Calculations on VZrHfN<sub>3</sub> (space group Imm2) ((001) plane strained biaxially by -1%) with GGA-PBEsol yield a volume of 10.6 Å³ per atom. With PBEsol+D3(BJ), we obtain for SrC<sub>2</sub>N<sub>2</sub>Te<sub>2</sub> (space group C2/c) (remark: doubtful: it includes the strain energy of another functional's geometry) an energy of formation of -0.08 eV per atom. Calculations on MnFe6Pt (space group Cmmm) (at 4.5 GPa) with GGA-PBEsol yield a computed band gap of 0.00 eV. Calculations on MgZnSe2 (space group Cm) with DFT-LDA yield a mean electron mass of 0.13 electron masses.